crystal; space group; system; functional; remark; result
bare Ru(0001); -; "reaction Ru(dmbd)(CO)3 → Ru(dmbd)(CO)2* + CO* (Ru(dmbd)(CO)3 = tricarbonyl(2,3-dimethylbutadiene)ruthenium) at a full inhibitor layer of acetic acid (bound by AcOH → C2H3O2* + ½ H2; 7.6 per nm²), less one molecule per cell,, 1.57 nm² cell, gas at 10 Pa"; transition-state theory on rev-vdW-DF2//r²SCAN+rVV10; "not checked against measurements; a higher saddle may lie on the way; from a constrained structure, not a true saddle; the inhibitors move aside, over an unknown barrier; with estimated vibrations"; decadic logarithm of the rate coefficient in s⁻¹ for reaction out of the adsorbed state at 250 °C -11.0
gaseous S2Cl2; -; name: disulfur dichloride; ωB97M-V//ωB97X-D3(BJ); -; "S(3p) character of the hole left by vertical ionisation 64 %; Cl(3p) character of the hole left by vertical ionisation 32 %; rms radius of the hole orbital for vertical ionization 2.0 Å"
cubic C (carbon); Fd-3m; arsenic-vacancy complex, charge +1, spin 1, about D3d symmetry, nucleus: C with 4 C at 1.54 to 1.56 Å, 1.54 Å from the atom with the most spin, mean of 6 alike; PBEsol on HSE06 geometries; -; "carbon-13 contact hyperfine coupling -2.40 MHz; dipolar ¹³C hyperfine coupling constant T (A∥ = a_iso + 2T) 0.52 MHz; Voronoi spin population of the atom 0.005 electrons"
gaseous SiF2(NEtMe); -; name: (ethylmethylamido)difluorosilicon; CCSD(T)//ωB97X-D3(BJ); "not checked against measurements; spin-contaminated"; vertical IE 8.15 eV
low quartz (silicon dioxide); -; arsenic on the silicon site paired with germanium on the silicon site, charge 0, spin 1/2, about C1 symmetry, nucleus: O with 1 Si at 1.63 Å and 1 As at 1.73 Å, 1.73 Å from the atom with the most spin; HSE06; this charge is never the stable one; N_p↑ − N_p↓ in the atom's PAW sphere 0.022 electrons
Si₀.₅Ge₀.₅(100) surface with OH on the Si atom and H on the Ge atom of every dimer, on alternating sides of the dimer row; -; etch step (*Ge)(*GeH)(*Si)Si(OH) + HBr(g) → (*Ge)(*GeH)(*Si)SiBr + H2O(g) (HBr replacing OH), at the Si that starts bonded to O at 1.66, Si at 2.36, Ge at 2.40 and Ge at 2.47 Å, whose 1.66 Å bond breaks, 1.22 nm² cell; RPBE//r²SCAN+rVV10; "r2SCAN+rVV10 missed its lab check on barriers; one random arrangement of the alloy"; "intrinsic activation barrier (referenced to the adsorbed reactants) 0.82 eV; ΔE_TS vs. isolated reactants 0.70 eV; E(TS) − E(adsorbed products) 0.84 eV"
amorphous In-Zn-O with In:Zn = 5:1; -; "O atom (bonded to 4 In; 3.94 Å from the defect) at an O vacancy (charge 0; the missing O was bonded to 1 In and 2 Zn; nearest metals In at 1.7 Å, Zn at 1.7 Å, Zn at 2.6 Å, In at 3.5 Å and In at 3.6 Å)"; r2SCAN; "not checked against measurements; a learned potential made the glass; with the core hole its sign may differ"; "initial-state ΔBE(O 1s) vs. the O mean in the defect-free film -0.22 eV; initial-state oxygen 1s core-electron binding energy minus that of the same atom without the defect -0.17 eV"
4H-silicon carbide; P6₃mc; interstitial carbon paired with an oxygen interstitial, 4H polytype, charge -1, spin 1/2, about Cs symmetry, nucleus: C with 1 C at 1.41 Å and 2 Si at 1.76 to 1.82 Å, part of the defect and with the most spin; HSE06; -; "¹³C hyperfine tensor eigenvalue with the smallest absolute value -11.1 MHz; ¹³C hyperfine tensor eigenvalue with the second-largest absolute value -11.6 MHz; principal ¹³C hyperfine coupling constant of largest magnitude 150 MHz; core-polarization contribution to the ¹³C isotropic hyperfine coupling constant -62.0 MHz"